r²SCAN gives orthorhombic ordered NiIn0.5Ga2.5 (#71) a CIE 1976 lightness of 84, a CIELAB a* (+ red, − green) of 0.00, a b* value of 6 and a chroma C* of 6.
r2SCAN+U predicts that monoclinic Li2Cr3WO8 (#9) has an effective density of states in the valence band at 300 K of 4.4e+19 cm⁻³, an E(VB) − E(VB−1) in the spin channel of the valence-band maximum of 0.19 eV and an energy distance to the opposite-spin VBM of 0.88 eV.
r²SCAN predicts that Pd2CuIn (P4/mmm) has an electronic density of states at the Fermi level N(EF) of 0.23 per eV per atom.
r2SCAN shifted to the HSE06 gap gives rhombohedral Ba2AmSbO6 (#148) an ordinary refractive index at 589 nm of 2.01 and a n (E ∥ c, λ = 589 nm) of 2.03.